* Mg5S4Te (I-4m2), +2% biaxial strain in the (001) plane: HISS calculated Eg^dir 3.357 eV
* tetragonal ordered Cs0.5Rb0.5CdP (P4mm), at the lattice parameters of CsRbCd2As2: MGGAC calculated Eg^dir 1.278 eV
* monoclinic PbCd2ZnSe4 (lead cadmium zinc selenide) (Pm): DFT-r2SCAN calculated Eg^dir 1.634 eV
* BeZnGe2N4 (I-4): DFT-HSE06 calculated Eg^dir 3.863 eV, hole effective mass (harmonic mean over directions) 0.522 mₑ
* tetragonal ordered Cs1.5Rb0.5Te (P-4m2), +1.5% biaxial (001) strain at constant perpendicular cell length: DFT-r2SCAN calculated Eg^dir 2.158 eV
* triclinic KSeO4 (P-1): PBEsol+D3 calculated Eg^dir 3.305 eV
* rhombohedral CsBiS2 (cesium bismuth sulfide) (R3m): DD-r²SCANH calculated Eg^dir 2.522 eV [lab value: CsBiS2 (β, CsSbS2 type, P21/c): band gap 1.43 eV]
* monoclinic Sr2AlTaO6 (strontium aluminum tantalate) (C2/m): DFT-PBEsol calculated Eg^dir 3.660 eV
* rock-salt PbTe (Fm-3m), +3.6% uniaxial strain along [111]: DFT-HSE06 calculated Eg^dir 1.133 eV, E(ε) − E(0) 5.929 meV per atom, axial stress under uniaxial loading (tensile positive) 1.565 GPa [lab value: unstrained PbTe (rocksalt, Fm-3m): smallest direct gap 0.32 eV (300 K, direct)]
* monoclinic PbZn4Te2Se3 (Cm): PBEsol+D3 calculated Eg^dir 1.540 eV
* Pb4Cd2Se5Te (P-3m1), +1.5% biaxial strain in the (0001) plane: DFT (LDA) calculated Eg^dir 0.295 eV
* monoclinic Ga4SiO8 (C2/m): rev-vdW-DF2 calculated Eg^dir 2.745 eV